Computed values

Fe2Mn (Fmmm) by MEAM (force field) => bulk modulus K 162 GPa
ordered NbAs0.25P0.75 (C2) by SevenNet-l3i5 (machine-learned potential) => bulk modulus K 188 GPa
Si3Ge2Sn (Imm2) by GGA-PBE => bulk modulus K 68 GPa
Ta3Zr3Sn2 (Pmm2) by PET-MAD-S 1.6 (machine-learned potential) => bulk modulus K 124 GPa
ferroelectric lithium tantalate by CHGNet 0.3.0 (machine-learned potential) => bulk modulus K 106 GPa [experiment: bulk modulus 126.36 GPa (trigonal, 298 K, Hill average of measured adiabatic single-crystal elastic constants)]
Al2CuSiN4 (P-6m2) by GGA-PBEsol => bulk modulus K 211 GPa
Sc2AlN3 (Immm) by PET-OMat-S (machine-learned potential) => bulk modulus K 209 GPa
ordered Ba0.5Sr0.5ZrO3 (I4mm) by rigid-ion Morse (force field) (remark: doubtful) => bulk modulus K 181 GPa
Se (Pm-3m) by GGA-PBEsol => bulk modulus K 82 GPa [experiment: Se (phase not stated): bulk modulus 9.1 GPa (measurement temperature between 1 and 300 K)]
ordered Ga1.5Al1.5As1.5Sb0.5Bi (Cm) by PET-OMat-S (machine-learned potential) => bulk modulus K 49 GPa
Mg6Sb3As (R-3m) by GGA-PBEsol => bulk modulus K 43 GPa
ordered Hf0.5Zr0.5N (Pm) by PET-OMat-S (machine-learned potential) => bulk modulus K 243 GPa